Simulation summary

H-terminated Si(111) (one H per surface Si) after addition of 0.9 HCl per nm², recoil ejection of SiCl from the surface, individual trajectory after a 9.623 eV surface-normal kick toward the vacuum on SiCl as a whole, linked to the slab by 3 Si–Si bonds, its Si located 2.24 Å below the uppermost atom, 1.15 nm² cell at 0 K
functional: r2SCAN molecular dynamics
strongest force attracting the SiCl species back towards the surface: 4.89 eV/Å
SiCl displacement along the outward normal at peak force: 1.10 Å
outgoing polar angle θ$_{out}$ of SiCl at the point of escape: 1 degrees
E$_{∥}$ of SiCl as it clears the surface: 0.00 eV
rotation-vibration kinetic energy of the SiCl fragment as it breaks free of the surface: 0.21 eV
kinetic energy of the substrate when the SiCl group clears the surface: 1.41 eV